r2SCAN molecular dynamics predicts that one impact of a neutral 5 eV F atom on single MoS2 sheet (incident along the normal, aimed at a point 0.1 Å from the highest Mo atom, on a line that passes 1.77 Å from S at the top and 1.80 Å from S at the top, slab at 0 K, at the moment of the greatest force on the projectile) (remark: one trajectory, not a mean) has a net force on the projectile of 10.6 eV/Å, a distance between the projectile and the nearest S atom of 1.41 angstrom, a projectile position along the inward surface normal, with the highest host atom as zero of -0.95 angstrom and an instantaneous projectile kinetic energy of 0.32 eV. r2SCAN molecular dynamics gives one impact of a neutral 50 eV Ar atom on (111) face of silicon with one chlorine atom bonded to each outermost atom (at the instant of maximum force on the projectile, normal incidence onto a 0 K slab, aimed 0.1 Å from the highest Si, flight line 0.10 Å from Cl (2.1 Å above the top) and 0.10 Å from Si (at the top)) (remark: one trajectory, not a mean) a net force on the projectile of 79.8 eV/Å, a distance between the projectile and the nearest Cl atom of 1.34 angstrom and an instantaneous projectile kinetic energy of 12.19 eV. r2SCAN molecular dynamics gives one impact of a neutral 15 eV Ar atom on rearranged form of bare β-Si3N4(0001) (incident along the normal, on a line that passes 1.78 Å from N 0.8 Å below the top and 0.46 Å from Si 1.9 Å below the top, slab at 0 K, at the moment of the greatest force on the projectile) (remark: one trajectory, not a mean) a net force on the projectile of 21.1 eV/Å, a distance between the projectile and the nearest Si atom of 1.74 angstrom, a projectile position along the inward surface normal, with the highest host atom as zero of 0.39 angstrom and an instantaneous projectile kinetic energy of 3.26 eV. r2SCAN molecular dynamics gives one impact of a neutral 50 eV Ar atom on GaN(0001), with three Cl for every four top Ga atoms (incident along the normal, aimed at a point 0.1 Å from the highest atom, which is Cl, on a line that passes 0.13 Å from Cl 2.1 Å above the top and 0.40 Å from Ga at the top, slab at 0 K, at the moment of the greatest force on the projectile) (remark: one trajectory, not a mean) a net force on the projectile of 75.6 eV/Å, a distance between the projectile and the nearest Cl atom of 1.35 angstrom, a projectile position along the inward surface normal, with the highest host atom as zero of -3.21 angstrom and an instantaneous projectile kinetic energy of 13.02 eV.